DFT results

Crystal	Space group	Method	Remark	Result
Al2In4N4SbP	Cm	HSE06	-	atomic volume 18 A^3/atom
Pt<sub>2</sub>HfS<sub>3</sub>Se<sub>3</sub>	Cm, monoclinic	rVV10	doubtful	harmonic mean of the directional hole effective masses 0.719 m₀